DFT results

bare RuAl(110), surface Ru atom (bonded to 6 Al and 4 Ru, and to Cl of the adsorbate; 0.1 Å above the adsorbate-free surface's top heavy atom; one of 3 alike) beside reacted GeCl4 (split into ClGe (on Ru) and 3 × Cl (on Al and Ru)), coverage 1.00 per nm²
functional: r2SCAN+rVV10
remark: other products may be lower
shortest bond length Ru-Al: 2.51 Å
longest bond length Ru-Al: 2.68 Å
shortest bond length Ru-Ru: 2.91 Å
longest bond length Ru-Ru: 3.02 Å
bond length Ru-Cl (to the adsorbate): 2.45 Å